Calculated properties

harmonic transition-state theory on optB88-vdW//rev-vdW-DF2 run on I transfer from Al(CH3CH(CH2)CH3)2I* to the Al-terminated γ-TiAl(110) surface to give Al(CH3CH(CH2)CH3)2* and I* (remark: the same calculation in rev-vdW-DF2 missed its lab check on barriers; only an estimate, as no saddle converged) finished: log10 of the forward rate constant in s⁻¹ (200 °C) = 12.1, log10 of the forward rate constant in s⁻¹ (300 °C) = 12.2, log10 of the forward rate constant in s⁻¹ (400 °C) = 12.2, log10 of the backward rate constant in s⁻¹ (300 °C, per site at unit coverages) = 11.2, log10 of the reaction probability per collision from the gas (300 °C) = 0.0
harmonic transition-state theory on r2SCAN+rVV10//rev-vdW-DF2 run on the reaction N2* → 2 N* on Al-terminated RuAl(100) (remark: the same calculation in rev-vdW-DF2 missed its lab check on barriers) finished: log10 of the forward rate constant in s⁻¹ (200 °C) = 2.0, log10 of the forward rate constant in s⁻¹ (300 °C) = 4.0, log10 of the forward rate constant in s⁻¹ (400 °C) = 5.4, log10 of the backward rate constant in s⁻¹ (300 °C, per site at unit coverages) = -0.2, log10 of the reaction probability per collision from the gas (300 °C) = -7.1
harmonic transition-state theory on rev-vdW-DF2 run on MoF5_ads → MoF4_ads + F_ads on silicon-terminated tetragonal MoSi2(112) (remark: this method missed its lab check on barriers; further bonds break past the saddle) finished: log10 of the forward rate constant in s⁻¹ (200 °C) = 10.9, log10 of the forward rate constant in s⁻¹ (300 °C) = 11.2, log10 of the forward rate constant in s⁻¹ (400 °C) = 11.4, log10 of the backward rate constant in s⁻¹ (300 °C, per site at unit coverages) = 2.3, log10 of the reaction probability per collision from the gas (300 °C) = 0.0
harmonic transition-state theory on rev-vdW-DF2 run on reaction Ti(cyclo[CCHCHCHCHCH])(C6H6)* → Ti(C6H6)* + cyclo[CCHCHCHCHCH]* on Si-terminated C49-TiSi2(021) (axes a < c < b) (remark: this method missed its lab check on barriers) finished: log10 of the forward rate constant in s⁻¹ (200 °C) = 7.6, log10 of the forward rate constant in s⁻¹ (300 °C) = 8.7, log10 of the forward rate constant in s⁻¹ (400 °C) = 9.4, log10 of the backward rate constant in s⁻¹ (300 °C, per site at unit coverages) = -1.2
harmonic transition-state theory on RPBE//rev-vdW-DF2 run on scission of chemisorbed SiHI2 into adsorbed SiHI and adsorbed I on CsCl-type RuSi(110) with Ru/Si termination finished: log10 of the forward rate constant in s⁻¹ (200 °C) = 8.6, log10 of the forward rate constant in s⁻¹ (300 °C) = 9.3, log10 of the forward rate constant in s⁻¹ (400 °C) = 9.9, log10 of the backward rate constant in s⁻¹ (300 °C, per site at unit coverages) = 8.3
harmonic transition-state theory on RPBE//rev-vdW-DF2 run on dissociation of adsorbed MoO(NH2) into adsorbed Mo(NH2) and O on Mo/N-terminated β-Mo2N(001) finished: log10 of the forward rate constant in s⁻¹ (200 °C) = -5.8, log10 of the forward rate constant in s⁻¹ (300 °C) = -2.5, log10 of the forward rate constant in s⁻¹ (400 °C) = -0.1, log10 of the backward rate constant in s⁻¹ (300 °C, per site at unit coverages) = 12.0
harmonic transition-state theory on rev-vdW-DF2 run on SiHCl(a) → SiH(a) + Cl(a) on the W(110) facet (remark: this method missed its lab check on barriers) finished: log10 of the forward rate constant in s⁻¹ (200 °C) = 7.4, log10 of the forward rate constant in s⁻¹ (300 °C) = 8.2, log10 of the forward rate constant in s⁻¹ (400 °C) = 8.8, log10 of the backward rate constant in s⁻¹ (300 °C, per site at unit coverages) = 1.5
harmonic transition-state theory on RPBE//rev-vdW-DF2 run on decomposition of adsorbed Ti(NH3)I2 to adsorbed TiI2 and adsorbed NH3 on N/Ti-terminated TiN(100) finished: log10 of the forward rate constant in s⁻¹ (200 °C) = 9.3, log10 of the forward rate constant in s⁻¹ (300 °C) = 9.8, log10 of the forward rate constant in s⁻¹ (400 °C) = 10.2, log10 of the backward rate constant in s⁻¹ (300 °C, per site at unit coverages) = 11.3
harmonic transition-state theory on RPBE//rev-vdW-DF2 run on dissociation of BH2OCH(CH2N(CH3)2)(CH3)* into BHOCH(CH2N(CH3)2)(CH3)* and H* on Cu(111) (remark: the reactant is unbound in this method, so this means little) finished: log10 of the forward rate constant in s⁻¹ (200 °C) = 11.1, log10 of the forward rate constant in s⁻¹ (300 °C) = 11.5, log10 of the forward rate constant in s⁻¹ (400 °C) = 11.7
harmonic transition-state theory on optB88-vdW//rev-vdW-DF2 run on reaction Ru(chd)(CO)2* → Ru(CO)2* + chd* on Ru(10-15), chd: 1,3-cyclohexadiene (remark: the same calculation in rev-vdW-DF2 missed its lab check on barriers; the barrier may be far too high, as the path may not begin at the reactant's lowest pose) finished: log10 of the forward rate constant in s⁻¹ (200 °C) = 4.6, log10 of the forward rate constant in s⁻¹ (300 °C) = 6.2, log10 of the forward rate constant in s⁻¹ (400 °C) = 7.4, log10 of the backward rate constant in s⁻¹ (300 °C, per site at unit coverages) = 3.2
harmonic transition-state theory on optB88-vdW//rev-vdW-DF2 run on reaction of adsorbed BH3 with adsorbed F to give adsorbed BH2 and adsorbed HF on Ir(111) pre-covered with 7.8 F atoms per nm², 1.03 nm² of surface per periodic cell (remark: the same calculation in rev-vdW-DF2 missed its lab check on clean surfaces' barriers; may be too fast, as any rise to the separated fragments isn't counted) finished: log10 of the forward rate constant in s⁻¹ (200 °C, per site at unit coverages) = 7.3, log10 of the forward rate constant in s⁻¹ (300 °C, per site at unit coverages) = 8.3, log10 of the forward rate constant in s⁻¹ (400 °C, per site at unit coverages) = 9.1
harmonic transition-state theory on optB88-vdW//rev-vdW-DF2 run on the reaction SiHOC(CH3)(CHC(CH3)(O))* → acac* + SiH* on Ni/Si-terminated NiSi(010) (axes b < a < c), acac: acetylacetonate (remark: the same calculation in rev-vdW-DF2 missed its lab check on barriers) finished: log10 of the forward rate constant in s⁻¹ (200 °C) = 12.1, log10 of the forward rate constant in s⁻¹ (300 °C) = 12.2, log10 of the forward rate constant in s⁻¹ (400 °C) = 12.3, log10 of the backward rate constant in s⁻¹ (300 °C, per site at unit coverages) = 7.4
harmonic transition-state theory on RPBE//rev-vdW-DF2 run on the reaction MoI4* → MoI3* + I* on Si-terminated Mo3Si(110) (remark: it probably has a faster way to split) finished: log10 of the forward rate constant in s⁻¹ (200 °C) = 9.3, log10 of the forward rate constant in s⁻¹ (300 °C) = 9.9, log10 of the forward rate constant in s⁻¹ (400 °C) = 10.3, log10 of the backward rate constant in s⁻¹ (300 °C, per site at unit coverages) = 2.4, log10 of the reaction probability per collision from the gas (300 °C) = 0.0
harmonic transition-state theory on rev-vdW-DF2 run on reaction Ta((CH3)3CNH)(NH2)* + H* → Ta(NH2)* + (CH3)3CNH2* on N-terminated ε-TaN(10-11) (remark: this method missed its lab check on barriers) finished: log10 of the forward rate constant in s⁻¹ (200 °C, per site at unit coverages) = -9.5, log10 of the forward rate constant in s⁻¹ (300 °C, per site at unit coverages) = -5.4, log10 of the forward rate constant in s⁻¹ (400 °C, per site at unit coverages) = -2.5, log10 of the backward rate constant in s⁻¹ (300 °C, per site at unit coverages) = 5.0
harmonic transition-state theory on optB88-vdW//rev-vdW-DF2 run on SiHCl2(a) → SiHCl(a) + Cl(a) on the Si-terminated (10-12) face of TaSi2 (remark: the same calculation in rev-vdW-DF2 missed its lab check on barriers) finished: log10 of the forward rate constant in s⁻¹ (200 °C) = 9.0, log10 of the forward rate constant in s⁻¹ (300 °C) = 9.6, log10 of the forward rate constant in s⁻¹ (400 °C) = 10.0, log10 of the backward rate constant in s⁻¹ (300 °C, per site at unit coverages) = 6.1
harmonic transition-state theory on rev-vdW-DF2 run on CH3C(N)NC(CH2)CH2* dissociation to CH2C(CH2)NC(CH2)N* + H* on Ni-terminated δ-Ni2Si(100) (cell axes ordered b < a < c) (remark: this method missed its lab check on barriers) finished: log10 of the forward rate constant in s⁻¹ (200 °C) = 2.2, log10 of the forward rate constant in s⁻¹ (300 °C) = 3.9, log10 of the forward rate constant in s⁻¹ (400 °C) = 5.1, log10 of the backward rate constant in s⁻¹ (300 °C, per site at unit coverages) = 10.5
harmonic transition-state theory on optB88-vdW//rev-vdW-DF2 run on the reaction CH2CCHCCH* + O* → CHCCHCCH* + OH* on Mo(110) (remark: the same calculation in rev-vdW-DF2 missed its lab check on barriers) finished: log10 of the forward rate constant in s⁻¹ (200 °C, per site at unit coverages) = -0.4, log10 of the forward rate constant in s⁻¹ (300 °C, per site at unit coverages) = 2.0, log10 of the forward rate constant in s⁻¹ (400 °C, per site at unit coverages) = 3.7, log10 of the backward rate constant in s⁻¹ (300 °C, per site at unit coverages) = 5.8
harmonic transition-state theory on RPBE//rev-vdW-DF2 run on reaction SiHI* → SiI* + H* on Si-terminated ZrSi2(021) (axes c < a < b) finished: log10 of the forward rate constant in s⁻¹ (200 °C) = 10.9, log10 of the forward rate constant in s⁻¹ (300 °C) = 11.2, log10 of the forward rate constant in s⁻¹ (400 °C) = 11.5, log10 of the backward rate constant in s⁻¹ (300 °C, per site at unit coverages) = 5.4
harmonic transition-state theory on rev-vdW-DF2 run on the reaction CNH* → NH* + C* on Al/Co-terminated CoAl(110) (remark: this method missed its lab check on barriers) finished: log10 of the forward rate constant in s⁻¹ (200 °C) = 0.1, log10 of the forward rate constant in s⁻¹ (300 °C) = 2.2, log10 of the forward rate constant in s⁻¹ (400 °C) = 3.6, log10 of the backward rate constant in s⁻¹ (300 °C, per site at unit coverages) = 1.2
harmonic transition-state theory on RPBE//rev-vdW-DF2 run on AlHBr2(a) → AlHBr(a) + Br(a) on the Al-terminated (110) face of Al3Ta finished: log10 of the forward rate constant in s⁻¹ (200 °C) = 6.9, log10 of the forward rate constant in s⁻¹ (300 °C) = 7.9, log10 of the forward rate constant in s⁻¹ (400 °C) = 8.6, log10 of the backward rate constant in s⁻¹ (300 °C, per site at unit coverages) = 11.2, log10 of the reaction probability per collision from the gas (300 °C) = 0.0
harmonic transition-state theory on optB88-vdW//rev-vdW-DF2 run on Al(N(CH3)2)2Cl* → Al(N(CH3)2)2* + Cl* on the Al/Ir-terminated IrAl(110) surface (remark: the same calculation in rev-vdW-DF2 missed its lab check on barriers) finished: log10 of the forward rate constant in s⁻¹ (200 °C) = 5.5, log10 of the forward rate constant in s⁻¹ (300 °C) = 6.9, log10 of the forward rate constant in s⁻¹ (400 °C) = 7.8, log10 of the backward rate constant in s⁻¹ (300 °C, per site at unit coverages) = 9.3, log10 of the reaction probability per collision from the gas (300 °C) = 0.0
harmonic transition-state theory on rev-vdW-DF2 run on the reaction CH2C(O)CCHCHC* → CHC(O)CCHCHC* + H* on Rh(211) (remark: this method missed its lab check on barriers) finished: log10 of the forward rate constant in s⁻¹ (200 °C) = 6.0, log10 of the forward rate constant in s⁻¹ (300 °C) = 7.3, log10 of the forward rate constant in s⁻¹ (400 °C) = 8.2, log10 of the backward rate constant in s⁻¹ (300 °C, per site at unit coverages) = 6.1
harmonic transition-state theory on optB88-vdW//rev-vdW-DF2 run on reaction Co(iPr-amd)2* → Co(CH3CH(CH3)NC(CH2)NCH(CH3)CH3)(iPr-amd)* + H* on Si-terminated CoSi2(111) precovered with 5.4 Cl per nm², 1.49 nm² cell, iPr-amd: N,N'-diisopropylacetamidinate (remark: the same calculation in rev-vdW-DF2 missed its lab check on clean surfaces' barriers; includes a transfer of charge that depends on the cell, and is probably overstated; may be too fast, as any rise to the separated fragments isn't counted) finished: log10 of the forward rate constant in s⁻¹ (200 °C) = -3.0, log10 of the forward rate constant in s⁻¹ (300 °C) = -0.4, log10 of the forward rate constant in s⁻¹ (400 °C) = 1.4
harmonic transition-state theory on r2SCAN+rVV10//rev-vdW-DF2 run on reaction Cu(hfac)(vtms)* → Cu(CF3C(O)CC(CF3)O)(vtms)* + H* on Al-terminated θ-CuAl2(001) precovered with 5.5 CH3 per nm², 1.83 nm² cell, hfac: hexafluoroacetylacetonate, vtms: vinyltrimethylsilane, SiC5H12 (remark: the same calculation in rev-vdW-DF2 missed its lab check on clean surfaces' barriers; the surface itself rearranges; the layer rearranges into a higher form than its reference, and a lower one may exist; it may split as it lands; may be too fast, as any rise to the separated fragments isn't counted) finished: log10 of the forward rate constant in s⁻¹ (200 °C) = -5.4, log10 of the forward rate constant in s⁻¹ (300 °C) = -2.1, log10 of the forward rate constant in s⁻¹ (400 °C) = 0.3